reaction Rh(C2H4)2(Cp)* → Rh(cyclo[CCHCHCHCH])(C2H4)2* + H* on Rh(111) precovered with 5.1 H per nm², cell cross-section 1.57 nm^2
functional: rev-vdW-DF2
C-H distance in the transition state (breaking bond): 1.56 Å
magnitude of the transition state's imaginary frequency (rigid slab): 743 cm-1
net Bader charge on the adsorbate in the transition state: 0.07 e
zero-point correction to the forward barrier: -0.12 eV

the reaction Ru(Cp)* → Ru(cyclo[CCHCHCHCH])* + H* on Ru(0001) precovered with 3.9 N per nm², 1.02 nm² cell
functional: rev-vdW-DF2
remark: the layer rearranges into a higher form than its reference, and a lower one may exist; the search may have missed a lower arrangement of the layer
C-H distance in the transition state (breaking bond): 1.51 Å
magnitude of the transition state's imaginary frequency (rigid slab): 866 cm-1
net Bader charge on the adsorbate in the transition state: 0.28 e
zero-point correction to the forward barrier: -0.18 eV

dissociation of adsorbed CH3CH2OH into adsorbed CH3CHOH and H on F-precovered Mo(110) (10.7 F atoms per nm²), cell cross-section 1.12 nm^2
functional: rev-vdW-DF2
remark: the layer has a lower arrangement that the search missed; the barrier may be too high, as the path starts above the reactants' lowest state; the layer rearranges into a higher form than its reference, and a lower one may exist
C-H distance in the transition state (breaking bond): 1.59 Å
magnitude of the transition state's imaginary frequency (rigid slab): 889 cm-1
net Bader charge on the adsorbate in the transition state: -0.26 e
zero-point correction to the forward barrier: -0.20 eV

the reaction cyclo[C(CH2CH3)CH2CH2CH2CH]* → cyclo[C(CH2CH3)CH2CH2CHCH]* + H* on Ir(211)
functional: rev-vdW-DF2
C-H distance in the transition state (breaking bond): 1.45 Å
magnitude of the transition state's imaginary frequency (rigid slab): 718 cm-1
net Bader charge on the adsorbate in the transition state: 0.03 e
zero-point correction to the forward barrier: -0.12 eV